Simulation summary

- Ti3In (space group I4/mmm), -1% uniaxial strain along [001]: DFT (LDA) average volume per atom 16.7 Å3/atom
- full-Heusler MnFe$_2$Ge: DFT-PBEsol lowest zone-centre optic mode frequency (negative when imaginary) 232.3 cm^-1
- Ti$_2$Mo$_2$CN (space group Imm2, #44): DFT-r2SCAN average volume per atom 12.5 Å3/atom
- MoMnIrNi (space group Pmmm): MACE-MPA-0 (machine-learned potential) average volume per atom 13.2 Å3/atom
- YCu$_3$Al$_2$ (space group Cmmm, #65): DFT-r2SCAN average volume per atom 15.7 Å3/atom
- ordered RbCl$_{0.25}$Br$_{0.75}$ (space group Pm$\bar{3}$m, #221), under uniaxial strain of -2.4% in the [110] direction: DFT-r2SCAN computed smallest direct gap 4.992 eV
- SrZrSb (space group I4/mmm, #139): DFT-PBEsol (remark: without LO-TO splitting) maximum zone-center phonon frequency (no LO-TO splitting) 197 cm^-1
- PbCu$_2$SiSe$_2$Te$_2$ (space group C2, #5): DFT-HSE06 computed smallest direct gap 1.469 eV
- CdIn4Bi4S (space group R3m): PET-OMAD-S (machine-learned potential) Hill shear modulus 13.16 GPa, VRH-averaged elastic modulus E 35.25 GPa, stiffness matrix element C11 56.58 GPa, stiffness matrix element C12 27.14 GPa, stiffness matrix element C13 24.32 GPa, stiffness matrix element C33 63.74 GPa
- HfNbN$_2$ (space group P$\bar{3}$m1, #164), (2+2) SL: DFT-r2SCAN density ρ 11.18 g cm⁻³, average distance from each atom to its closest neighbor 2.221 Å, a-axis length 3.056 Å, c-axis lattice parameter 11.00 Å, average distance from Nb to its 6 nearest neighbors 2.230 Å, average distance from Hf to its 6 nearest neighbors 2.244 Å
- YNi$_3$Al$_2$ (space group Cmmm, #65), cell parameters taken from YNi$_3$Ga$_2$: DFT-HSE06 computed band gap 0.00 eV
- ordered Ta$_{0.25}$Nb$_{0.75}$As$_{0.5}$P$_{0.5}$ (space group Cm, #8): DFT-r2SCAN lowest zone-centre optic mode frequency (negative when imaginary) 134.6 cm^-1